Computed values

PBEsol ΔSCF on r2SCAN+rVV10 geometries run on dried a-SiO2 slab with a free OH coverage of 1.4 nm⁻² and strained Si exposed at the surface, C atom (bonded to 3 H, and to Si of the surface) of intact adsorbed AlMe3, surface coverage 0.69 nm⁻² (remark: its lab check passed, but had no case like this; one small patch, and a learned potential made the glass; the surface is metastable, as it has a lower form; partly dissociated, with a bond stretched by over 18%; at best metastable, as a reacted form is lower) finished: C 1s core ionization energy (relative to the vacuum level of the surface with no adsorbate, calibrated using one experimental peak) = 290.54 eV